Computed values

Q: What does PET-OMat-S (machine-learned potential) give for intermetallic Mn2CoZn (P4mm) ((100) biaxial strain, ε = +1.5%)?
A: The energy relative to the unstrained cell is 0.277 meV/atom and the mean in-plane stress, positive in tension is 1.221 GPa.

Task: estimate the SevenNet-0 (machine-learned potential) result for CdBeSSe (Pmn2_1) ((001) biaxial strain, ε = +0.8%).
Answer: energy relative to the unstrained cell 0.929 meV/atom and mean in-plane stress, positive in tension 0.859 GPa

Q: What does PET-OMat-S (machine-learned potential) give for GaAlN2 (R3m) (+2% biaxial strain in the (10-10) plane, other dimensions held)?
A: The energy relative to the unstrained cell is 12.04 meV/atom and the mean in-plane stress, positive in tension is 8.238 GPa.

Task: estimate the CHGNet 0.3.0 (machine-learned potential) result for ordered FeAl1.5Ga0.5 (C2) ((001) biaxial strain, ε = +1%).
Answer: energy relative to the unstrained cell 1.686 meV/atom and mean in-plane stress, positive in tension 1.841 GPa

Q: What does r2SCAN-L give for ordered MgHf0.5Ti0.5O3 (R3) (+0.75% strain applied along the [0001] axis)?
A: The energy relative to the unstrained cell is 0.365 meV/atom and the uniaxial stress, positive in tension is 1.828 GPa.

Task: estimate the SevenNet-0 (machine-learned potential) result for chalcopyrite ZnGeAs2 (-1% strain applied along the [100] axis).
Answer: energy relative to the unstrained cell 0.236 meV/atom and uniaxial stress, positive in tension -0.323 GPa

Task: estimate the PET-OMAD-S (machine-learned potential) result for wolframite-type MgWO4 (P2/c) (-2% biaxial strain in the (001) plane).
Answer: energy relative to the unstrained cell 7.194 meV/atom and mean in-plane stress, positive in tension -5.482 GPa

Q: What does SevenNet-l3i5 (machine-learned potential) give for intermetallic Mn2CoGa (F-43m) (+3.6% biaxial (001) strain at constant perpendicular cell length)?
A: The energy relative to the unstrained cell is 14.78 meV/atom and the mean in-plane stress, positive in tension is 5.137 GPa.

Q: What does vdW-DF-C09 give for PNO (Cc) ((001) biaxial strain, ε = -1.5%)?
A: The energy relative to the unstrained cell is 0.964 meV/atom and the mean in-plane stress, positive in tension is -0.946 GPa.

Task: estimate the LDA result for ordered RbAgSe0.5Te0.5 (P-6m2) ((10-10) biaxial strain, ε = -3%).
Answer: energy relative to the unstrained cell 9.591 meV/atom and mean in-plane stress, positive in tension -1.855 GPa

Task: estimate the GGA-PBEsol result for Sc2PbTiO6 (scandium lead titanium oxide) (R3) (+3.6% biaxial (0001) strain at constant perpendicular cell length).
Answer: energy relative to the unstrained cell 37.31 meV/atom and mean in-plane stress, positive in tension 12.54 GPa

Task: estimate the r2SCAN+D3(BJ)-ATM result for YBS3 (C2/m) ((001) biaxial strain, ε = +0.75%).
Answer: energy relative to the unstrained cell 0.891 meV/atom and mean in-plane stress, positive in tension 1.059 GPa

Q: What does PET-OMat-S (machine-learned potential) give for Co2PtPdSi2 (cobalt platinum palladium silicide) (P4mm) (+0.75% strain applied along the [110] axis)?
A: The energy relative to the unstrained cell is 0.429 meV/atom and the uniaxial stress, positive in tension is 1.456 GPa.

Q: What does PET-OMat-S (machine-learned potential) give for CoNiCuAl2 (P3m1) (+3% shear strain between [0001] and [1-100])?
A: The energy relative to the unstrained cell is 1.658 meV/atom and the shear stress is 1.339 GPa.

Task: estimate the PET-OMat-S (machine-learned potential) result for Be2ZnSe3 (beryllium zinc selenide) (Cc) (+3.6% biaxial (001) strain at constant perpendicular cell length).
Answer: energy relative to the unstrained cell 24.46 meV/atom and mean in-plane stress, positive in tension 5.189 GPa

Q: What does r²SCAN give for Zn2STe (P3m1) (+2.4% biaxial strain in the (11-20) plane, other dimensions held)?
A: The energy relative to the unstrained cell is 11.69 meV/atom and the mean in-plane stress, positive in tension is 3.091 GPa.

Q: What does GGA-PBEsol give for MgZn2O3 (magnesium zinc oxide) (I-4m2) (-2.25% biaxial (110) strain at constant perpendicular cell length)?
A: The energy relative to the unstrained cell is 11.71 meV/atom and the mean in-plane stress, positive in tension is -7.040 GPa.

Q: What does LAK give for ceria (CeO2) ((111) biaxial strain, ε = +1.5%)?
A: The energy relative to the unstrained cell is 3.380 meV/atom and the mean in-plane stress, positive in tension is 2.870 GPa.

Q: What does MACE-MPA-0 (machine-learned potential) give for Ba2OsBiO6 (R-3) (+1.5% uniaxial strain along [1-100]) (remark: not the ground state)?
A: The energy relative to the unstrained cell is 0.889 meV/atom and the uniaxial stress, positive in tension is 1.395 GPa.

Task: estimate the GGA-PBEsol result for ordered AlP0.4As0.6 (I-4m2) ((110) biaxial strain, ε = -2%).
Answer: energy relative to the unstrained cell 6.526 meV/atom and mean in-plane stress, positive in tension -2.446 GPa

Task: estimate the SCAN+rVV10 result for BeCdO2 (beryllium cadmium oxide) (I-42d) (-1% strain applied along the [100] axis).
Answer: energy relative to the unstrained cell 0.481 meV/atom and uniaxial stress, positive in tension -1.369 GPa

Q: What does MACE-MPA-0+D3(BJ) (machine-learned potential) give for LaInO3 (lanthanum indium oxide) (P6_3/mmc) (-3% axial strain along [11-20] at fixed cross-section)?
A: The energy relative to the unstrained cell is 9.114 meV/atom and the uniaxial stress, positive in tension is -6.264 GPa.

Q: What does HSE give for Cs3AgTe (P63/m) (-1.5% uniaxial strain along [0001])?
A: The energy relative to the unstrained cell is 0.873 meV/atom and the uniaxial stress, positive in tension is -0.374 GPa.

Task: estimate the r²SCAN result for Zn3S2Te (I-4m2) (+3.6% biaxial strain in the (001) plane).
Answer: energy relative to the unstrained cell 13.86 meV/atom and mean in-plane stress, positive in tension 2.712 GPa

Q: What does SevenNet-l3i5 (machine-learned potential) give for L12 FePd3 ((110) biaxial strain, ε = +4.5%)?
A: The energy relative to the unstrained cell is 56.55 meV/atom and the mean in-plane stress, positive in tension is 13.52 GPa.

Q: What does LDA give for Mg2CdZn3Te6 (P3m1) (+0.8% biaxial strain in the (0001) plane)?
A: The energy relative to the unstrained cell is 1.009 meV/atom and the mean in-plane stress, positive in tension is 0.660 GPa.

Q: What does SevenNet-0 (machine-learned potential) give for LaCu2InO4 (lanthanum copper indium oxide) (P-3m1) ((0001) biaxial strain, ε = -3%)?
A: The energy relative to the unstrained cell is 13.12 meV/atom and the mean in-plane stress, positive in tension is -4.360 GPa.

Q: What does MACE-MPA-0+D3(BJ) (machine-learned potential) give for Ca2AsPS6 (R3) ((0001) biaxial strain, ε = +0.5%)?
A: The energy relative to the unstrained cell is 0.291 meV/atom and the mean in-plane stress, positive in tension is 0.402 GPa.

Q: What does optB86b-vdW give for InGeSbSe4 (R3m) (+6.75% shear deformation between [11-20] and [0001])?
A: The energy relative to the unstrained cell is 6.817 meV/atom and the shear stress is 1.271 GPa.

Task: estimate the rev-vdW-DF2 result for BaIn2TeSe3 (C2) ((100) biaxial strain, ε = -3%).
Answer: energy relative to the unstrained cell 9.638 meV/atom and mean in-plane stress, positive in tension -1.616 GPa

Task: estimate the PET-MAD-S 1.6+D3(BJ) (machine-learned potential) result for ZrSSe (P3m1) ((0001) biaxial strain, ε = +3%).
Answer: energy relative to the unstrained cell 19.74 meV/atom and mean in-plane stress, positive in tension 4.205 GPa

Task: estimate the GGA-PBEsol result for rock-salt MgSe (Fm-3m) (-3% biaxial strain in the (001) plane).
Answer: energy relative to the unstrained cell 19.89 meV/atom and mean in-plane stress, positive in tension -5.262 GPa